Calculated properties

Ag2 S3 (space group R-3m) / DFT (LDA) / average volume per atom: 16.9 Å3/atom
CrFe5Tl2 (space group I4/mmm) / rVV10 / average DOS within approximately ±0.2 eV of the Fermi level: 0.878 states/eV per atom / spin polarization around the Fermi energy: 3.63 % / largest single-site spin moment (m_max): 2.343 μ_B
Cd2 S1 Sn4 Te5 (space group P3m1) / DFT-PBEsol / average volume per atom: 28.4 Å3/atom
Mo2 S6 Ti1 (space group P-31m) / rev-vdW-DF2 / average volume per atom: 17.7 Å3/atom
TaVW2 (space group Fm-3m) / DFT-r2SCAN / average DOS within approximately ±0.2 eV of the Fermi level: 0.798 states/eV per atom / Fermi-surface average of vF: 5.868 10⁵ m/s / polycrystalline shear modulus in the Voigt-Reuss-Hill approximation: 53.86 GPa / E_VRH: 150.9 GPa / elastic stiffness coefficient c11: 360.9 GPa / elastic stiffness coefficient c12: 201.7 GPa
Br6 Sb1 Tl1 Zn1 (space group P312), at the lattice parameters of TlCdSbBr6 / DFT-HSE06 / computed bandgap energy: 3.46 eV
Nb7 Sn1 (space group I4/mmm), (110) biaxial strain, ε = -1.2% / DFT-r2SCAN / out-of-plane strain ε⊥ for the (110) orientation: 1.431 %
HfNbF6 (space group Fm-3m), -1% biaxial strain in the (111) plane / DFT-r2SCAN / computed bandgap energy: 0.00 eV
Ir1 O12 Y6 (space group R-3), ε_[0001] = +1.5%, uniaxial / DFT-r2SCAN (remark: doubtful) / electron effective mass: 2.33 m_e
PbSn2HgSe4 (space group Imma), Imma order with 62% unlike pairs / DFT-PBEsol / energy relative to the ordered P2/m structure: 0.437 meV/atom
CSe2 (space group Pbcn) / rMS-RPBEl / computed Eg^dir: 2.560 eV
La1 Mn1 N1 Si1 (space group P4/nmm), -3.6% strain along the [001] axis, no transverse cell relaxation / DFT-PBEsol / net magnetic moment μ: 0.29 μ_B/atom